* orthorhombic PbTa2O6 (lead tantalum oxide) [Pnma], +1.6% [001] uniaxial strain: PET-OMAD-S (machine-learned potential) V/N 13.4 A^3/atom
* triclinic Re2S4Cl5 [P1]: r²SCAN+rVV10 V/N 25.8 A^3/atom
* tetragonal Ca2FeMoSb4 (calcium iron molybdenum antimonide) [P-4m2], 6 GPa: CHGNet 0.3.0 (machine-learned potential) V/N 22.0 A^3/atom
* monoclinic ZrPt2NiGe4 (zirconium platinum nickel germanide) [Pm], +1% [010] uniaxial strain: PBEsol V/N 16.5 A^3/atom
* TiNbGe2Si2 [C2]: PET-OMat-S (machine-learned potential) V/N 15.4 A^3/atom
* tetragonal Ba2SrTi3O9 (barium strontium titanium oxide) [P4mm]: PET-OMAD-S (machine-learned potential) V/N 12.4 A^3/atom
* TaWMo2P4 [Pmm2]: r2SCAN V/N 14.8 A^3/atom
* monoclinic ZnC2Se2 [Pc], 4 GPa: LDA V/N 14.0 A^3/atom